- monoclinic HfO2 (P21/c, monoclinic), defect pair of In on the Hf site and Lu on the Hf site, charge -1, spin 1/2, about C1 symmetry, nucleus: O with 3 Hf at 2.05 to 2.15 Å, 2.65 Å from the atom with the most spin: hybrid DFT (HSE06) (remark: this charge is never the stable one) ¹⁷O A_iso -15.0 MHz, uniaxial hyperfine constant b of the oxygen-17 nucleus (A∥ = a + 2b) -13.3 MHz, quadrupolar coupling constant χ of oxygen-17 -1.47 MHz, EFG asymmetry (Vxx − Vyy)/Vzz 0.67, Voronoi spin population of the atom 0.077 electrons, integrated s spin density inside the atomic PAW sphere 0.002 electrons
- corundum (Al2O3), defect pair of F on the O site and La on the Al site, charge 0, spin 1/2, about C1 symmetry, nucleus: O with 4 Al at 1.87 to 2.01 Å, 2.01 Å from the atom with the most spin: PBEsol on HSE06 geometries (remark: this charge is never the stable one) ¹⁷O A_iso -49.3 MHz, uniaxial hyperfine constant b of the oxygen-17 nucleus (A∥ = a + 2b) -4.11 MHz, quadrupolar coupling constant χ of oxygen-17 2.17 MHz, Voronoi spin population of the atom 0.033 electrons